formula  symmetry  system  theory  remark  net spin moment [μB/atom]
CoAg2Sr2O2Se2  No. 139  -  HSE06  -  0.33
FeHfCa2O6  No. 225  -  LDA  -  0.20
Cr5CuSe8  No. 216  +2.4% (001) biaxial strain  PBEsol  -  1.07
Al4IrNiCo2  No. 25  -  r2SCAN  -  0.19
AgNiB2Cl8  No. 164  -  PBEsol  -  0.08
IrLi2Na2O4  No. 12  -  PBEsol  -  0.11
Co7Cr  No. 123  +1.5% (001) biaxial strain  PBEsol  doubtful  0.96
LiFeI4  P2/m  spins alternating (010) planes  optB88-vdW+SOC  -  0.00
Mn6Si  No. 166  -  HSEsol  doubtful: the run may have ended in a false, metastable or unconverged electronic or spin state  3.47
GaCoNiV  No. 216  -  PBEsol  -  0.27
ReKF6  No. 225  +3% strain applied along the [110] axis  PBEsol  -  0.25
ReMo4S9Te  No. 8  -1.6% (001) biaxial strain  HSE06+D3(BJ)  doubtful: the cells may be in different spin or electronic states, so their differences needn't come from the stated change  0.04
Cr2Ti2HfN5  No. 160  R3m configuration, 20% heteroatomic pairs  PBEsol  -  0.48
Ni6Pt5PdCo2Mn2  No. 42  -  r2SCAN  -  1.20
La2CoPt3Ge4  P-4m2  spins alternating (001) planes  PBEsol  -  0.00
BiCoRh2  No. 139  -  vdW-DF2  -  0.50